Computed values

Ra2ZnP2 in No. 72 by r2SCAN+rVV10 shifted to the HSE06 gap => long-wavelength refractive index 2.93, electronic contribution to the dielectric constant 8.57, optical constant n at 589 nm 3.55, birefringence Δn at long wavelengths 0.190, double refraction for 589 nm light 0.365, direct-transition absorption onset at α = 1 × 10⁴ cm⁻¹ 1.61 eV
RbYbBr3 in No. 62 by r2SCAN+rVV10 shifted to the HSE06 gap => long-wavelength refractive index 1.73, electronic contribution to the dielectric constant 3.00, optical constant n at 589 nm 1.77, birefringence Δn at long wavelengths 0.007, double refraction for 589 nm light 0.008, ν_d 24
K4ThSe4 in No. 12 by r2SCAN+rVV10 shifted to the HSE06 gap => long-wavelength refractive index 2.00, electronic contribution to the dielectric constant 4.01, optical constant n at 589 nm 2.12, birefringence Δn at long wavelengths 0.095, double refraction for 589 nm light 0.123, direct-transition absorption onset at α = 1 × 10⁴ cm⁻¹ 2.87 eV
K2V2O5 in C2/m by r2SCAN+U shifted to the HSE06 gap => long-wavelength refractive index 1.89, electronic contribution to the dielectric constant 3.59, optical constant n at 589 nm 1.95, birefringence Δn at long wavelengths 0.101, double refraction for 589 nm light 0.078, ν_d 19